First-principles data

Compound  Space group  System  Theory  Mean transverse strain [%]
trigonal AgLi₅Cl₆  P3̄m1  under uniaxial strain of -3% in the [11̄00] direction  DFT (PBEsol)  0.825
rhombohedral LuLaCO  R3m  under uniaxial strain of -3% in the [0001] direction  DFT (PBEsol)  0.883
GaAlN2  P3m1  +3.6% uniaxial strain along [1-100]  DFT (PBE)  -0.799
rhombohedral NbFe₃Li₃O₈  R3̄m  under uniaxial strain of -0.75% in the [0001] direction  DFT (PBE)  0.096